Computed values

| Formula | Space group | Case | Method | Remark | Result |
|---|---|---|---|---|---|
| CoCuAl | F-43m | (110) surface, 7.9 Å film | PBEsol | doubtful: the cells may differ in a second way, such as a distortion that only some of them made, so their differences needn't come from the stated change | DOS near E_F (about ±0.2 eV) 0.890 states/eV per atom; spin polarization near E_F -36.63 %; maximum site-projected spin moment 1.396 μ_B |
| MgZnHf2O6 | R3 | - | SevenNet-l3i5 (machine-learned potential) | - | transverse elastic wave velocity in the polycrystal 3.199 km/s; Debye temperature from elastic constants 465.7 K |
| 1T-hafnium disulfide | - | nanosheet, 1L | PBEsol | - | effective mass of electrons 0.41 m0 |
| MgCdTe2 | P-4m2 | In at the Cd position, 12.5% In doping | PBEsol | - | unit-cell edge length a 4.602 Å; unit-cell edge length c 6.463 Å; average distance from the impurity site to the 4 nearest atoms 2.949 Å; relative variation of the volume per atom 1.237 % |
| CaF2-type nickel disilicide | - | neutral Ni vacancy defect, 24-atom supercell | r2SCAN | - | DOS near E_F (about ±0.4 eV) 0.251 states/eV per atom |
| Y2CoAgBi2 | R3m | (11-20) surface, 9.3 Å film | PBE | doubtful: it includes the strain energy of another functional's geometry | surface formation energy 0.85 J/m² |
| PtNiCu2(010) slab | Cm | t_film = 6.6 Å | BLYP | - | net magnetization 0.13 Bohr magnetons per atom |
| YScInN3 | Cmmm | neutral Sc vacancy defect, 24-atom supercell | PBE | doubtful: the moment doesn't fit the electron count, so bands are partly filled on this k-mesh | cell spin magnetic moment 1.674 μ_B; maximum site-projected spin moment 0.183 μ_B |
| In5PAs4(100) slab | I-4 | t_film = 19.1 Å | r2SCAN+rVV10 | doubtful: it includes the strain energy of another functional's geometry | surface formation energy 1.02 J/m² |
| RuNiCu3(110) slab | I4mm | t_film = 7.1 Å | LDA | - | DOS near E_F (about ±0.2 eV) 1.167 states/eV per atom; spin polarization near E_F -11.95 %; maximum site-projected spin moment 0.874 μ_B |
| Rb5Sr2Bi3(100) slab | I4/mmm | t_film = 11.7 Å | PET-OMAD-S (machine-learned potential) | - | surface formation energy 0.26 J/m² |
| FePd (iron palladium) | R-3m | - | EAM (force field) | - | incompressibility 172 GPa |